Calculated properties

a FeP₂(101)/La₂O₂S(01-11) junction was studied in r2SCAN+rVV10 with HSE06 band edges, where its VBO (FeP₂ − La₂O₂S) equals 1.49 eV and its CBO (FeP₂ − La₂O₂S) equals -0.979 eV.

Within r2SCAN+rVV10, P63/mmc GaSe(0001) on P61 In2Se3(10-10) is found to have a work of interfacial separation of 0.195 J/m2, a shortest interfacial contact distance of 3.55 Å and an interface dipole Δ of -0.172 eV.

GaAs0.375Sb0.625/In0.6875Ga0.3125As on GaAs0.375Sb0.625(110) was studied in HSE06+SOC, where its CBO (In₀.₆₈₇₅Ga₀.₃₁₂₅As − GaAs₀.₃₇₅Sb₀.₆₂₅) equals -0.573 eV, its VBO (GaAs₀.₃₇₅Sb₀.₆₂₅ − In₀.₆₈₇₅Ga₀.₃₁₂₅As) equals 0.434 eV, its calculated energy gap of GaAs₀.₃₇₅Sb₀.₆₂₅ equals 0.607 eV and its calculated energy gap of In₀.₆₈₇₅Ga₀.₃₁₂₅As equals 0.469 eV.

The (103) surface of PrRh2Ge2 (space group I4/mmm) was studied in DFT (r2SCAN), where its E_vac − EF equals 4.09 eV.

Within r2SCAN+rVV10, TiCoSb(110)/LaLuO₃(100) is found to have a work of interfacial separation of 2.20 J/m2, a shortest interfacial contact distance of 1.89 Å and an interface dipole Δ of 1.34 eV.

Within r2SCAN+rVV10 with HSE06 band edges, Pm-3m SrTiO3(100) on I41/a BaMoO4(001) is found to have a VBO (SrTiO₃ − BaMoO₄) of 1.60 eV and a CBO (SrTiO₃ − BaMoO₄) of -0.590 eV.

Within r2SCAN+rVV10, PbSe(110)/BaZrO₃(110), coincidence cell 2 is found to have a work of interfacial separation of 1.09 J/m2, a shortest interfacial contact distance of 2.27 Å and an interface dipole Δ of 0.236 eV.

Within HSE06+SOC, the Si/Si₀.₁₅₆₂₅Ge₀.₇₅Sn₀.₀₉₃₇₅ interface, (001) orientation, at the in-plane lattice constant of Si₀.₇₅Ge₀.₂₅ is found to have a CBO (Si₀.₁₅₆₂₅Ge₀.₇₅Sn₀.₀₉₃₇₅ − Si) of 0.389 eV, a VBO (Si − Si₀.₁₅₆₂₅Ge₀.₇₅Sn₀.₀₉₃₇₅) of -0.994 eV, a calculated energy gap of Si of 0.961 eV and a calculated energy gap of Si₀.₁₅₆₂₅Ge₀.₇₅Sn₀.₀₉₃₇₅ of 0.357 eV.

P-6m2 WC(11-20) on P212121 As2O5(110), fit 4 was studied in r2SCAN+rVV10 (remark: this method failed a lab check: work of separation), where its work of interfacial separation equals 3.21 J/m2.

Within r2SCAN+rVV10, Pd₇Se₄(110)/Ti₂GaC(0001) is found to have a work of interfacial separation of 4.39 J/m2, a shortest interfacial contact distance of 2.56 Å and a contact potential of 0.497 eV.

Within HSE06+SOC, Ge/Si0.84375Ge0.15625 on Ge(110) is found to have a CBO (Si₀.₈₄₃₇₅Ge₀.₁₅₆₂₅ − Ge) of -0.362 eV, a VBO (Ge − Si₀.₈₄₃₇₅Ge₀.₁₅₆₂₅) of 0.476 eV, a calculated energy gap of Ge of 0.716 eV and a calculated energy gap of Si₀.₈₄₃₇₅Ge₀.₁₅₆₂₅ of 0.830 eV.

Within r2SCAN+rVV10 with HSE06 band edges, Fe(110) on LaScO3(010) (orthorhombic perovskite structure) is found to have a barrier height ΦBn of 2.61 eV.

Within HSE06+SOC, the InGaN (In fraction 0.25)/In₀.₂₅Al₀.₁₂₅Ga₀.₆₂₅N interface, (10−10) orientation, at the in-plane lattice constant of ZnO is found to have a CBO (In₀.₂₅Al₀.₁₂₅Ga₀.₆₂₅N − In₀.₂₅Ga₀.₇₅N) of 0.113 eV, a calculated energy gap of In₀.₂₅Ga₀.₇₅N of 2.42 eV and a calculated energy gap of In₀.₂₅Al₀.₁₂₅Ga₀.₆₂₅N of 2.53 eV.

a cubic ZnS(110)/Zn₂V₂O₇(021) junction was studied in r2SCAN+rVV10 with HSE06 band edges, where its VBO (ZnS − Zn₂V₂O₇) equals 1.83 eV and its CBO (ZnS − Zn₂V₂O₇) equals 1.78 eV.

Ta(100)/SrMg₂Bi₂(10-11), coincidence cell 3 was studied in r2SCAN+rVV10, where its shortest interfacial contact distance equals 2.96 Å and its interface dipole Δ equals 1.13 eV.

Within r2SCAN+rVV10, Cu₂CdSiTe₄(001)/ZnTe(100) is found to have a work of interfacial separation of 0.914 J/m2, a shortest interfacial contact distance of 2.54 Å and an interface dipole Δ of -0.676 eV.